First-principles data

Si, substitutional Mo dopant, charge -1, spin 1/2, about D2d symmetry, nucleus: Si with 4 Si at 2.35 to 2.36 Å, 3.87 Å from the atom with the most spin, mean of 4 alike / HSE06 (remark: the isotropic part lacks core polarization) / smallest-magnitude principal value of the ²⁹Si hyperfine tensor: -32.1 MHz / intermediate-magnitude principal value of the ²⁹Si hyperfine tensor: -32.1 MHz / largest-magnitude principal value of the ²⁹Si hyperfine tensor: -38.0 MHz
gaseous SnF3I⁻, doublet, anion of: trifluoroiodotin / ωB97X-D3(BJ) / widest angle at tin between Sn–F and Sn–I bonds: 153 degrees
gas-phase dissociation SnCl(NMe2)⁺ → SnCl⁺ + NMe2 / ωB97M-V//ωB97X-D3(BJ) (remark: not checked against measurements; a structure keeps a stray imaginary mode) / energy change on dissociation at 0 K: 2.03 eV
hexagonal Ti (P63/mmc), [10-10] tensile deformation with full transverse and shear relaxation / RPBE (remark: in r2SCAN the structure is unstable, or nearly so, even before it's strained; sensitive to the electronic smearing) / true axial stress σ_t under 15% tensile strain: 10.2 GPa / true axial stress σ_t under 17.5% tensile strain: 10.9 GPa / true axial stress σ_t under 20% tensile strain: 11.2 GPa / true axial stress σ_t under 22.5% tensile strain: 11.2 GPa / true axial stress σ_t under 25% tensile strain: 10.7 GPa
zero-bias (short-circuit) wurtzite Al0.67Sc0.33N(0001) capacitor with two SrO-terminated SrRuO3(001) contacts, 8 cation planes thick, ordered alloy with zigzag chains of the rarer cation, cubic perovskite SrRuO3 strained to fit the film, abrupt single-domain model, polarity named as it started, at the interface that the polarization points away from / r2SCAN+rVV10 (remark: not checked against measurements; the electrode is strained by up to 6.2%; the film didn't stay uniform, so its phase and any polarization are only the starting ones; an electrode reconstructed) / Sc(film)–O(electrode) contacts per unit interface area: 2.4 per nm² / shortest contact distance between film Sc and electrode O atoms: 2.12 Å / mean interfacial bond length between film Sc and electrode O: 2.12 Å / N(film)–Sr(electrode) contacts per unit interface area: 12.1 per nm² / shortest contact distance between film N and electrode Sr atoms: 2.61 Å / mean interfacial bond length between film N and electrode Sr: 2.86 Å
the gas-phase dissociation EtNH2 → CH3CHNH2 + H, parent molecule: ethylamine / ωB97M-V//ωB97X-D3(BJ) (remark: not checked against measurements) / dissociation energy at 0 K: 3.84 eV
Pbcn HfO2, pinned to the (001) surface mesh of the polar phase at 0% biaxial strain, own lowest-energy film orientation / r2SCAN+rVV10 (remark: not checked against measurements) / smallest pseudocubic lattice constant: 5.019 Å / second-longest pseudocubic lattice parameter: 5.231 Å / length of the longest pseudocubic cell edge: 5.617 Å
otherwise H-passivated 4H-SiC(11-20), reaction NH2* → NH* + H* (decomposition of an adsorbed fragment; the group's H moves to a surface C atom that is bonded to its site) at two bonded surface atoms (Si-NH2 and bare C), periodic surface cell, 1.07 nm² / transition-state theory on HSE06-D3(BJ)//r2SCAN+rVV10 (remark: r2SCAN+rVV10 missed its lab check on barriers) / lg(k/s⁻¹) at 1100 °C: 4.9 / lg(k/s⁻¹) at 1350 °C: 6.2 / lg(k/s⁻¹) at 1600 °C: 7.1